Simulation summary

Within hybrid DFT (HSE06), Cu2SnTe3 (Cc, #9) is found to have a calculated band gap of 0.44 eV.
BaCu2TiS4 (P2) was studied in hybrid DFT (HSE06), where its calculated band gap equals 2.25 eV.
Within DFT (r2SCAN), Ba3WB2O9 (Cm, #8) is found to have a calculated band gap of 3.67 eV.
Within hybrid DFT (HSE06), CuSc2S3Cl (R-3m, #166) is found to have a calculated band gap of 1.56 eV.
Within r2SCAN+rVV10, Cs6AuSbTe (Imm2, #44) is found to have a calculated band gap of 0.60 eV.
BaRhAs (P213, #198) was studied in DFT (r2SCAN), where its calculated band gap equals 0.00 eV.
Within hybrid DFT (HSE06), AlF3·H2O (Cm, #8) is found to have a calculated band gap of 8.81 eV.
potassium monoxide (Fd-3m, #227) was studied in hybrid DFT (HSE06), where its calculated band gap equals 1.03 eV.